Calculated properties

When the reaction Cr* + F* + HCl(g) → CrCl* + HF(g) at a top Cr atom (originally bonded to 5 F) on CrF3(01-12) at its fivefold site (1.27 nm² cell) is calculated with rev-vdW-DF2//r2SCAN+rVV10 (remark: not checked against measurements; a state may be metastable; its electronic state is in doubt), the reaction energy of ligand uptake is -0.17 eV.
When the etch step (*AsF)(*F)2InF → the surface without it + InF3(g) (InF3 leaving; once the site has reacted with 3 F2) on bare InAs(110) surface (cell area 1.57 nm²) is calculated with r2SCAN+rVV10 (remark: not checked against measurements; it's only for a move to another site; the saddle covers only part of the step; the saddle may be that of another motion), the activation energy barrier is 0.29 eV, the energy barrier of the back reaction from the adsorbed products is 0.29 eV and the overall activation barrier including product desorption (maximum energy increase from any state to a subsequent one) is 2.23 eV.
When a gain peak (mostly the antisymmetric deformation of CH3 bonded to Si) in the infrared difference spectrum (after less before, reacting groups only, field normal to the surface, 20 cm-1 line width) of the step Si-H* + SiMe3(NMe2) → Si-SiMe3* + HNMe2 on 4H-SiC(0001), with one H on each top Si atom (1.0 nm² cell) is calculated with r2SCAN+rVV10 (remark: not checked against measurements; the product may have lower forms), the height-matched single-line IR intensity gained per simulation cell is 4.5 km/mol.
We ran PBEsol on r2SCAN geometries on Ir_{C} in tungsten monocarbide (WC) (No. 187) (chemical potentials bounded by the elemental phases or spontaneous vacancy formation, competing compounds not considered) (remark: not checked against measurements) and found that its solution energy of Ir under W-rich conditions, relative to bulk Ir is 7.69 eV and its solution energy of Ir under C-rich conditions, relative to bulk Ir is 8.18 eV.
When the formation of Ti(CH₃CH(CH₃)O)3(SiH₃) and CH₃CH(CH₃)OH from Ti(CH₃CH(CH₃)O)4 and SiH₄ in the gas phase is calculated with ωB97M-V//ωB97X-D3(BJ) (remark: not checked against measurements), the activation enthalpy ΔH‡ at 298 K for the singlet pathway from isolated reactants is 158.9 kJ mol⁻¹.
We ran LAK ΔSCF on r2SCAN geometries on an In atom (with a share of the trapped electrons; neighbours O at 2.08, 2.12, 2.18, 2.54 and 2.60 Å; nearest metal Ga at 3.01 Å; 1.94 Å from the defect) at an O vacancy (charge 0; the missing O was bonded to 1 In and 2 Ga; nearest metals Ga at 1.3 Å, In at 1.9 Å, Ga at 2.0 Å, Zn at 3.3 Å and Ga at 3.4 Å) in amorphous In-Ga-Zn-O (In:Ga:Zn = 1:4:1) (remark: not checked against measurements; a learned potential made the glass) and found that its In 3d core-level shift (CLS) from the mean In binding energy in the pristine film is -0.14 eV.
When the band of the symmetric Mo-O stretch of O bonded to Mo and Zr (one mode per cell) at the reacting site after the step O-H* + MoO2Cl2 → O-MoO2Cl* + HCl on hydroxylated (1̄11) surface of monoclinic ZrO₂ with 4.5 bridging OH groups per nm² (simulation cell of 1.3 nm²) is calculated with PBEsol (remark: such values missed their lab check in r2SCAN+rVV10; the product may have lower forms), the harmonic vibrational frequency is 863 cm-1.
We ran HSE06 on r2SCAN geometries on an O atom (bonded to 1 Ga and 2 Zn at 1.84 to 1.92 Å) in amorphous In-Ga-Zn-O (In:Ga:Zn = 3:2:1) (pristine structure from quench run 4) (remark: such values missed their lab check; a learned potential made the glass) and found that its ¹⁷O quadrupolar coupling constant C_Q is 5.49 MHz.
When the etch step (*O)2Si(OH)2 + H2O(g) + H2O(g) → (*O)Si(OH)3 + *OH + H2O(g) (H2O breaking the Si-O back bond, with a second H2O as the proton's relay; once the site has reacted with 1 H2O) on (101) α-cristobalite SiO₂ bearing 4.9 NH₂ groups per nm² (in-plane cell area of 1.63 nm²) is calculated with RPBE//r2SCAN+rVV10 (remark: not checked against measurements; a better way to the gas may need less; the surface is metastable, as it has a lower form), the desorption energy of the gas-phase product is 0.34 eV.
We ran harmonic transition-state theory on RPBE//rev-vdW-DF2 on the elementary step CH₃CH₂I* → CH₂CH₂I* + H* on C₂H₅-covered Ru(0001) with 4.9 preadsorbed C₂H₅ per nm² (A = 1.02 nm²) (remark: the layer has a lower arrangement that the search missed; the barrier may be too high, as the path starts above the reactants' lowest state; the search may have missed a lower arrangement of the layer; any barrier to entering the layer is left out) and found that its log10 of the reactive sticking probability at 300 °C, assuming no blocking by the layer is -21.2.
When Al(CH₃)ClI(ads) → AlClI(ads) + CH₃(ads) on Al/Cu-terminated θ CuAl₂(101) is calculated with r2SCAN+rVV10//rev-vdW-DF2 (remark: this method puts whole depositions too far uphill), the reaction energy E_rxn, non-interacting separate adsorbates is 0.16 eV.
When the reaction Nb-O + HBr → Nb-Br + H-O of one molecule with one Nb-O bond in glassy Nb₂O₅ (at a typical Nb–O–Nb linkage of 141°, breaking bond 2.01 Å, target Nb bonded to 5 O, leaving O to 2 Nb) is calculated with r2SCAN on r2SCAN+rVV10 geometries (remark: the same calculation in r2SCAN+rVV10 missed its lab check on reaction energies; a learned potential made the glass; other bonds change too; the search is unsure in glasses with a metal; the molecule splits at another bond first; the attacked bond doesn't fully break), the Δ_rE relative to the infinitely separated molecule and glass, negative if exoergic is 0.27 eV.